Formula & System & Method & Remark & ε(+2/+1) − E_VBM, a-Al2O3 [eV] & Ec − E(+2/+1), amorphous Al2O3 [eV] & ε(+2/+1) − E_VBM, a-SiO2 [eV] & Ec − E(+2/+1), amorphous SiO2 [eV] & ε(+1/0) − E_VBM, a-Al2O3 [eV] & Ec − E(+1/0), amorphous Al2O3 [eV] \\
\hline
missing O atom near the interface of amorphous Al2O3 with amorphous SiO2 & layer: amorphous SiO2, distance from interface 2: 1.4 Å, bonded atoms: 1 Al + 1 Si & HSE & one site in one model; a metastable level; not converged with the cell's size; this method missed its lab check & 3.70 & 1.73 & 4.19 & 3.28 & 2.40 & 3.04 \\